Calculated properties

With LDA on r2SCAN+rVV10 geometries, we obtain for a free-standing (001) film of 6 cation layers cut from monoclinic (P21/c) Hf0.5Zr0.5O2 (Hf and Zr in alternate planes, 2×1 cell, bare, doped with 2 N for O and 1 O vacancy per 53 Å² cell, dopants in the outermost cation layer at the face with the lower vacuum level before doping) (remark: not checked against measurements) a solution energy (taking up NH3 and giving off H2O) of 2.426 eV per N and a change on doping in the vacuum-level step (face with the higher vacuum level before doping minus face with the lower vacuum level before doping) of 0.54 eV.
Calculations on an interstitial O atom near the interface of a SiO2 layer on Si(001) (0.4 Å into the Si from interface 1, bonded to 2 Si at charge +2, bonded to 2 Si at charge -2) with HSE (remark: one site in one model; one charge is only metastable; includes a wider rearrangement of the stack; its rebonding leaves an atom further out short of a bond; this method missed its lab check) yield a vertical level above valence band of Si (charge -1 to -2) of 1.51 eV, a relaxation energy after the vertical transition (charge -1 to -2) of 0.22 eV and a mass-weighted displacement ΔQ between the charge states (-1/-2) of 2.4 amu^½ Å.